rev-vdW-DF2 predicts that TaBr5 adsorbed on Al-terminated Al3Ta(110) has a change in zero-point energy upon adsorption of 0.01 eV, a q_ads (Bader) of -1.83 e, a ΔΦ (after minus before adsorption) at one adsorbate per 1.4 nm² of 0.97 eV and a largest harmonic frequency of the adsorbed species of 184 1/cm.

rev-vdW-DF2 predicts that CO adsorbed on Al-terminated γ-TiAl(110) has a change in zero-point energy upon adsorption of 0.05 eV, a q_ads (Bader) of -2.05 e, a ΔΦ (after minus before adsorption) at one adsorbate per 1.37 nm² of 0.04 eV and a largest harmonic frequency of the adsorbed species of 1150 1/cm.

rev-vdW-DF2 predicts that CH3 adsorbate on Ru/Si-terminated RuSi(110) in the CsCl structure has a change in zero-point energy upon adsorption of 0.15 eV, a q_ads (Bader) of -0.21 e, a ΔΦ (after minus before adsorption) at one adsorbate per 0.97 nm² of -0.05 eV and a largest harmonic frequency of the adsorbed species of 3047 1/cm.

rev-vdW-DF2 gives AlClI2 adsorbed on Al/Co-terminated CoAl(110) (remark: an adsorbate has partly split; some starts fell apart, so it may be short-lived) a change in zero-point energy upon adsorption of 0.01 eV, a q_ads (Bader) of 0.07 e, a ΔΦ (after minus before adsorption) at one adsorbate per 0.91 nm² of -0.11 eV and a largest harmonic frequency of the adsorbed species of 538 1/cm.

rev-vdW-DF2 gives Hacac adsorbed on Al/Ir-terminated IrAl(110) (Hacac: acetylacetone (enol)) a change in zero-point energy upon adsorption of 0.03 eV, a q_ads (Bader) of -0.94 e, a ΔΦ (after minus before adsorption) at one adsorbate per 1.02 nm² of -0.83 eV and a largest harmonic frequency of the adsorbed species of 3392 1/cm.

rev-vdW-DF2 gives the AlF/Mo(321) adsorption system a change in zero-point energy upon adsorption of 0.04 eV, a q_ads (Bader) of 0.30 e, a ΔΦ (after minus before adsorption) at one adsorbate per 1.11 nm² of 0.53 eV and a largest harmonic frequency of the adsorbed species of 774 1/cm.

rev-vdW-DF2 predicts that C2H6 adsorbed on Si-terminated HfSi(210) (axes b < c < a) has a change in zero-point energy upon adsorption of 0.02 eV, a q_ads (Bader) of -0.04 e, a ΔΦ (after minus before adsorption) at one adsorbate per 1.07 nm² of -0.41 eV and a largest harmonic frequency of the adsorbed species of 3019 1/cm.

rev-vdW-DF2 gives cyclo-CH2CH2CH2CHCH_ads at the Rh(111) surface a change in zero-point energy upon adsorption of -0.02 eV, a q_ads (Bader) of 0.00 e, a ΔΦ (after minus before adsorption) at one adsorbate per 1.01 nm² of -0.93 eV and a largest harmonic frequency of the adsorbed species of 3010 1/cm.

rev-vdW-DF2 gives SiH3N(C(CH3)(NCH3))(CH3) adsorbed on Cu(111) (remark: some starts fell apart, so it may be short-lived) a change in zero-point energy upon adsorption of -0.02 eV, a q_ads (Bader) of -0.11 e, a ΔΦ (after minus before adsorption) at one adsorbate per 0.9 nm² of -1.64 eV and a largest harmonic frequency of the adsorbed species of 3087 1/cm.

rev-vdW-DF2 gives HCHO on Si-terminated Mo5Si3(110) a change in zero-point energy upon adsorption of 0.12 eV, a q_ads (Bader) of -1.17 e, a ΔΦ (after minus before adsorption) at one adsorbate per 1.01 nm² of -0.15 eV and a largest harmonic frequency of the adsorbed species of 2956 1/cm.

rev-vdW-DF2 predicts that the AlCl3/Ir(111) adsorption system has a change in zero-point energy upon adsorption of 0.02 eV, a q_ads (Bader) of 0.28 e, a ΔΦ (after minus before adsorption) at one adsorbate per 1.03 nm² of 0.26 eV and a largest harmonic frequency of the adsorbed species of 525 1/cm.

rev-vdW-DF2 predicts that H2 adsorbed on the Co/Si-terminated CoSi2(110) surface has a change in zero-point energy upon adsorption of 0.12 eV, a q_ads (Bader) of -0.04 e, a ΔΦ (after minus before adsorption) at one adsorbate per 1.21 nm² of -0.17 eV and a largest harmonic frequency of the adsorbed species of 2797 1/cm.

rev-vdW-DF2 predicts that MoOBr(ads) on Si-terminated MoSi2(112), tetragonal phase has a change in zero-point energy upon adsorption of 0.05 eV, a q_ads (Bader) of -0.93 e, a ΔΦ (after minus before adsorption) at one adsorbate per 1.24 nm² of 0.41 eV and a largest harmonic frequency of the adsorbed species of 609 1/cm.

rev-vdW-DF2 predicts that Al(N(CH3)2)2(iPr-amd) adsorbed on Al/Ni-terminated NiAl(110) (iPr-amd: N,N'-diisopropylacetamidinate) has a change in zero-point energy upon adsorption of 0.1 eV, a q_ads (Bader) of -0.37 e, a ΔΦ (after minus before adsorption) at one adsorbate per 1.64 nm² of -1.40 eV and a largest harmonic frequency of the adsorbed species of 3118 1/cm.

rev-vdW-DF2 gives SiCl2F2 adsorbed on Si-terminated IrSi(011) (axes b < a < c) a change in zero-point energy upon adsorption of 0.02 eV, a q_ads (Bader) of -0.05 e, a ΔΦ (after minus before adsorption) at one adsorbate per 1.57 nm² of 0.03 eV and a largest harmonic frequency of the adsorbed species of 939 1/cm.

rev-vdW-DF2 gives HN(CH3)2 on Si-terminated C54-TiSi2(111) a change in zero-point energy upon adsorption of 0.08 eV, a q_ads (Bader) of 0.00 e, a ΔΦ (after minus before adsorption) at one adsorbate per 1.36 nm² of -0.98 eV and a largest harmonic frequency of the adsorbed species of 3301 1/cm.

rev-vdW-DF2 gives Al(C2H5)I2 adspecies on the Al termination of CuAl2(001) (theta phase) a change in zero-point energy upon adsorption of 0 eV, a ΔΦ (after minus before adsorption) at one adsorbate per 1.46 nm² of 0.21 eV and a largest harmonic frequency of the adsorbed species of 2979 1/cm.

rev-vdW-DF2 predicts that CH3CHCH2 adsorbed on the Al/Rh-terminated RhAl(110) surface has a change in zero-point energy upon adsorption of 0.04 eV, a q_ads (Bader) of -0.14 e, a ΔΦ (after minus before adsorption) at one adsorbate per 1.01 nm² of -0.60 eV and a largest harmonic frequency of the adsorbed species of 3073 1/cm.

rev-vdW-DF2 gives adsorbed AlH3(N(CH3)3) on Ru(0001) a change in zero-point energy upon adsorption of 0.05 eV, a q_ads (Bader) of 0.79 e, a ΔΦ (after minus before adsorption) at one adsorbate per 1.02 nm² of -2.37 eV and a largest harmonic frequency of the adsorbed species of 3044 1/cm.

rev-vdW-DF2 predicts that SiH3CH2CHCH2/δ-Ni2Si(100) (Ni-terminated, axes b < a < c) has a change in zero-point energy upon adsorption of 0.01 eV, a q_ads (Bader) of -0.05 e, a ΔΦ (after minus before adsorption) at one adsorbate per 1.05 nm² of -0.45 eV and a largest harmonic frequency of the adsorbed species of 3111 1/cm.

rev-vdW-DF2 predicts that Si2H6 adsorbed on the Ni/Si-terminated NiSi(111) surface (remark: some starts fell apart, so it may be short-lived) has a change in zero-point energy upon adsorption of 0 eV, a q_ads (Bader) of -0.02 e, a ΔΦ (after minus before adsorption) at one adsorbate per 1.16 nm² of -0.26 eV and a largest harmonic frequency of the adsorbed species of 2146 1/cm.

rev-vdW-DF2 gives TaCp(CO)4 adsorbed on Si-terminated TaSi2(10-12) (remark: the surface itself rearranges) a change in zero-point energy upon adsorption of -0.04 eV, a q_ads (Bader) of -1.56 e, a ΔΦ (after minus before adsorption) at one adsorbate per 2.04 nm² of -0.53 eV and a largest harmonic frequency of the adsorbed species of 3161 1/cm.

rev-vdW-DF2 predicts that Al(CH3)Br2 adsorbed on the Al/Sc-terminated Al3Sc(111) surface (remark: some starts fell apart, so it may be short-lived) has a change in zero-point energy upon adsorption of 0 eV, a q_ads (Bader) of -0.85 e, a ΔΦ (after minus before adsorption) at one adsorbate per 1.16 nm² of 0.14 eV and a largest harmonic frequency of the adsorbed species of 3016 1/cm.

rev-vdW-DF2 predicts that Pt(MeCp)(CH3)3 adsorbed on Pt(111) has a change in zero-point energy upon adsorption of -0.04 eV, a q_ads (Bader) of 0.37 e, a ΔΦ (after minus before adsorption) at one adsorbate per 1.69 nm² of -1.56 eV and a largest harmonic frequency of the adsorbed species of 3102 1/cm.